Compound & Space group & Case & Functional & Remark & Result \\
\hline
alpha-quartz SiO$_{2}$ & P3$_{2}$21 & pair made of an arsenic-for-silicon substitution and an oxygen vacancy (AsSi–VO), total magnetic moment 0 μB for q = +1 and 1 μB for q = 0, metastable configuration at q = +1 & r²SCAN & such energies were too low in their lab check & vertical optical emission energy, conduction band to defect, charge +1 before capture 1.18 eV; Franck-Condon photoionization energy for electron release from charge 0 4.78 eV; E$_{em}$^vert (h⁺ capture, initial q = 0) 1.83 eV; vertical photoionisation energy for hole release from charge state +1 5.42 eV \\
molybdenum at the (20-21)[1-210] symmetric tilt grain boundary in hcp ruthenium & - & one solute per 0.72 nm² of GB, occupying the most loosely packed Ru site & r²SCAN & this method missed its lab check & segregation energy from substitutional solution in bulk ruthenium (negative when the solute is bound) -0.21 eV \\
the reaction Al(Me-amd)(C2H5)2* → Al(C2H5)2* + Me-amd* on Al/Sc-terminated Al3Sc(111) & - & Me-amd: N,N'-dimethylacetamidinate & rev-vdW-DF2 & this method missed its lab check & activation energy from the adsorbed reactant 0.22 eV; apparent activation energy relative to the gas-phase reactant -1.22 eV \\
dication [Co(C$_{7}$H$_{6}$N$_{2}$)(H$_{2}$O)$_{5}$]²⁺ in water & - & octahedral, quartet, ligand bound by 1 ring N, protonated at ring N; ligand, in any protonation state: benzimidazole & ωB97M-V/SMD//B3LYP-D4 with no outer waters & - & ligand ring N–Co Wiberg bond order 0.23; lowest Wiberg index between cobalt and an aqua ligand 0.15; highest WBI among the Co–H2O bonds 0.16 \\
vacancy-compensated Er-doped Hf$_{0.5}$Zr$_{0.5}$O$_{2}$ in the antipolar Pbca structure, 6.25% Er on cation sites, 1.56% V_O on O sites & - & σ = 0, single SQS configuration, Hf$_{15}$Zr$_{15}$Er$_{2}$O$_{63}$ & HSE06 on r²SCAN+rVV10 geometries & not checked against measurements; 4f levels left out & highest occupied energy level vs. that of the polar Pca2_1 polymorph, aligned on the anions -0.10 eV; conduction band minimum relative to that of the polar Pca21 phase (aligned at the anions) 0.04 eV \\
gaseous Si(nPr) & - & name: propylsilicon & binary-encounter-Bethe (BEB) theory on Hartree-Fock orbitals with an ωB97M-V threshold & not checked against measurements & peak value of the total electron ionisation cross-section Q$_{ion}$ 12.3 Å²; electron energy at the peak of the ionisation cross section 64 eV \\
interstitial H near the interface of amorphous Al2O3 on amorphous InGaZnO4 & - & 1.7 Å into the amorphous InGaZnO4 from interface 1, bonded to 1 O at charge +1, bonded to 1 Ga + 1 In at charge -1, Fermi level at the VBM of amorphous InGaZnO4, against H2 molecules & HISS & one site in one model; its depth differs with its charge; not checked against measurements & E^f (q = -1) 4.91 eV \\
tantalum–gold neutral-atom pair in isolation & - & collision: head-on, energy: CM frame, electronic state: lowest found & scalar-relativistic r²SCAN & not checked against measurements; lacks spin-orbit coupling, which matters here & r$_{min}$(E = 1 eV) 1.934 Å; r$_{min}$(E = 3 eV) 1.857 Å; r$_{min}$(E = 10 eV) 1.696 Å; r$_{min}$(E = 30 eV) 1.488 Å; r$_{min}$(E = 100 eV) 1.234 Å; r$_{min}$(E = 300 eV) 1.003 Å \\
gaseous SbI2⁺ & - & singlet, cation of: antimony diiodide & ωB97X-D3(BJ) & - & harmonic frequency 1 of 3 (lowest to highest) 76 cm⁻¹; harmonic frequency 2 of 3 (lowest to highest) 257 cm⁻¹; harmonic frequency 3 of 3 (lowest to highest) 264 cm⁻¹ \\
substitutional F on the O site in amorphous In-Zn-O (In:Zn = 1:1) & - & O site, first coordination shell in the undefected structure: 2 Zn (1.87, 1.95 Å) + 1 In (2.03 Å) & DD-PBE0 & a learned potential made the glass; not checked against measurements; one site in one model & O vacancy filling energy relative to ½F$_{2}$ (q = 0 empty, q = +1 filled, E$_{F}$ at the CBM, negative if exothermic) -3.55 eV; O vacancy filling energy relative to ½F$_{2}$ (q = +2 empty, q = +1 filled, E$_{F}$ at the CBM, negative if exothermic) -4.33 eV \\
Cu substituting for Al at the Σ3 (112)[1-10] symmetric tilt grain boundary in CsCl-type RhAl & - & one solute atom per 0.87 nm² & GGA-PBEsol & not checked against measurements & min E$_{seg}$ vs. substitutional solute in bulk RhAl (E$_{seg}$ < 0: segregation favored) -0.09 eV \\
gas-phase dissociation Al(allyl)Me2⁺ → Al(allyl)Me + CH3⁺ & - & - & ωB97M-V//ωB97X-D3(BJ) & not checked against measurements & ΔE$_{diss}$(0 K) 5.48 eV \\
a C vacancy near the interface of SiO2 on the polar faces of 4H-SiC & - & 3.8 Å into the 4H-SiC from interface 1, the Si face, (0001), of 4H-SiC against SiO2 & TASK & one site in one model; shallow levels aren't counted & stable charge state in the p-type limit (E$_{F}$ at the top of the 4H-SiC valence band) 2 e; lowest-formation-energy charge state at the 4H-SiC conduction band minimum -2 e \\
gas-phase dissociation Ta(NMe2)5 → Ta(NMe2)4 + NMe2 & - & - & ωB97M-V//ωB97X-D3(BJ) & not checked against measurements & ΔE$_{diss}$(0 K) 2.83 eV \\
D0c AlPt$_{3}$ & - & DFT-r2SCAN optimised crystal structure & HSE & the lattice has imaginary phonons at 295 K in one or more functionals & G/A (ballistic) across (001) 0.512 ×10¹⁵ S/m²; G/A (ballistic) across (100) 0.589 ×10¹⁵ S/m²; G/A (ballistic) across (110) 0.610 ×10¹⁵ S/m²; G/A (ballistic) across (101) 0.586 ×10¹⁵ S/m²; G/A (ballistic) across (111) 0.599 ×10¹⁵ S/m² \\
gas-phase reaction PH2(NHMe) → PH + MeNH2 & - & - & ωB97M(2)//PBE0-D3(BJ) & not checked against measurements & reaction enthalpy ΔH$_{r}$ at T = 298 K 211.8 kJ/mol \\
reaction Ti(N(CH3)2)2(NH3)* → Ti(N(CH3)2)(NH3)* + N(CH3)2* on N/Ti-terminated TiN(100) & - & - & harmonic transition-state theory on optB88-vdW//rev-vdW-DF2 & the same calculation in rev-vdW-DF2 missed its lab check on barriers; a lower path, on which other bonds change too, may exist & log10 k$_{f}$(200 °C) in s⁻¹ -4.6; log10 k$_{f}$(300 °C) in s⁻¹ -1.5; log10 k$_{f}$(400 °C) in s⁻¹ 0.7; log₁₀(k_−1/s⁻¹), reverse step, per site with θ = 1 for each reacting adsorbate, T = 300 °C 8.3 \\
copper incorporated on aluminum sites at the Σ9 symmetric tilt GB (plane (221), rotation axis [1-10]) in CsCl-type NiAl & - & GB solute coverage = 1.35 atoms nm⁻² & RPBE & not checked against measurements; a lower structure may exist & segregation energy from the same sort of site in bulk NiAl (negative if bound) at the most stable site -0.11 eV \\
V_O point defect at the 180° DW on (100) in o-ZrO$_{2}$ (Pca2_1) & - & same tetragonal distortion in both domains, no polar-layer offset, q = 0, defect at nonpolar parent coordinates (0.25, 0.75, 0.25), 3-coordinate O site, 51 Å² of DW per defect & HSE06 on r²SCAN+rVV10 geometries & not checked against measurements; the wall slides freely from some places; the fixed cell favours places midway through a step & defect–wall interaction energy, with attraction counted as positive 0.128 eV \\
the reaction CH3C(C)CH2* → CH2CC* + CH3* on Al-terminated RuAl(100) & - & - & rev-vdW-DF2 & this method missed its lab check; a stray imaginary mode, so a lower structure may lie near & activation energy from the adsorbed reactant 1.39 eV \\
gas-phase electron-impact dissociative ionization RuFCl$_{2}$ + e⁻ → Cl⁺ + RuFCl + 2e⁻ & - & - & B2GP-PLYP-D3(BJ)//ωB97X-D3(BJ) & not checked against measurements; an electronic state is unsure & thermodynamic threshold energy at 0 K 15.21 eV \\
single Pb atom on free-standing monolayer 1H-WS$_{2}$ with a V_WS6 vacancy complex (one W and its six S neighbours missing) & - & adsorption site, 74-atom periodic sheet & r²SCAN+rVV10 & - & HOMO level, with the atom-side vacuum level as zero -5.78 eV; energy of the lowest unoccupied state referenced to the atom-side vacuum level -5.24 eV \\
the gas-phase dissociative ionization e⁻ + MoBr(CO)4 → Mo(CO)4 + Br⁺ + 2 e⁻ & - & - & PBE0-D3(BJ)//ωB97X-D3(BJ) & not checked against measurements & thermodynamic threshold energy at 0 K 14.29 eV \\
GaN & - & zinc-for-gallium substitution (ZnGa), charge 0, spin 1/2, about Cs symmetry, nucleus: Zn with 4 N at 1.98 to 2.15 Å, part of the defect, 2.15 Å from the atom with the most spin & DD-PBE0 on HSE06 geometries & the isotropic part lacks core polarization & isotropic hyperfine coupling constant of ⁶⁷Zn -41.6 MHz; ⁶⁷Zn anisotropic hyperfine constant b (A∥ = a + 2b) 6.76 MHz \\